crystal  case  method  remark  minimum Al-Ir distance from the solute [Å]  minimum Al-C distance from the solute [Å]  Bader charge on the Al solute atom [e]  V_Voronoi of the Al solute [Å³]
Al impurity at the coincidence-matched Ir(111)/bilayer-graphene heterointerface  most stable site, one solute atom per 0.83 nm², matched at 13:16 surface cells, rotated by 13.9°, graphene strained by -0.5% and -0.5%  r²SCAN+rVV10  an idealized interface, with no sites tried inside the graphene  2.72  3.56  2.02  17.9